Simulation summary

PbZrMoO$_6$ (R3m) was studied in r2SCAN, where its shear modulus G equals 43 GPa and its Young's modulus equals 114 GPa.
HfZrCo$_2$Sb$_2$ (P$\bar{4}$m2) was studied in r2SCAN, where its shear modulus G equals 89 GPa and its Young's modulus equals 222 GPa.
Mn$_2$Co$_4$AlSn (R$\bar{3}$m) was studied in r2SCAN, where its shear modulus G equals 103 GPa and its Young's modulus equals 259 GPa.
Within r2SCAN, HfAl3 (I4/mmm) is found to have a shear modulus G of 87 GPa and a Young's modulus of 208 GPa.
Within r2SCAN, TiNbO$_3$N (P2$_1$) is found to have a shear modulus G of 85 GPa and a Young's modulus of 226 GPa.
Within r2SCAN, GaScLaN3 (Cc) is found to have a shear modulus G of 43 GPa and a Young's modulus of 116 GPa.
Cd8SbAsP2I4 (P1) was studied in r²SCAN+rVV10, where its shear modulus G equals 9 GPa and its Young's modulus equals 26 GPa.
Nb$_5$B$_4$N$_2$ (Immm) was studied in r2SCAN, where its shear modulus G equals 203 GPa and its Young's modulus equals 498 GPa.
Within r²SCAN+U, MnV$_2$F$_6$ (C2/m) is found to have a shear modulus G of 21 GPa and a Young's modulus of 56 GPa.
Within r2SCAN, hexagonal molybdenum ditelluride is found to have a shear modulus G of 21 GPa and a Young's modulus of 50 GPa.
Within r²SCAN+U, SmBiV2W2O12 (Pc) is found to have a shear modulus G of 84 GPa and a Young's modulus of 210 GPa.
Within r²SCAN+rVV10, Gd$_2$CoIrB$_4$ (P2$_1$/m) is found to have a shear modulus G of 115 GPa and a Young's modulus of 282 GPa.